rVV10 gives Hf2SnTe6 (C2/m) a heat of formation of -0.51 eV atom⁻¹.
r2SCAN predicts that Ta2Mo5 (#12) has a heat of formation of -0.15 eV atom⁻¹.
SOGGA predicts that ZrNi2Si5 (#139) has a heat of formation of -0.42 eV atom⁻¹.
LDA predicts that BiAsS4 (#82) has a heat of formation of -0.13 eV atom⁻¹.
HSE06 predicts that GeW4Se10 (#164) (remark: doubtful: it includes the strain energy of another functional's geometry) has a heat of formation of -0.23 eV atom⁻¹.
LDA predicts that SnTiBr6 (#225) has a heat of formation of -1.24 eV atom⁻¹.
r2SCAN predicts that Cs3VO4 (#44) has a heat of formation of -2.35 eV atom⁻¹.
SevenNet-0 (machine-learned potential) gives Pt5Ni7 (#8) a heat of formation of 0.02 eV atom⁻¹.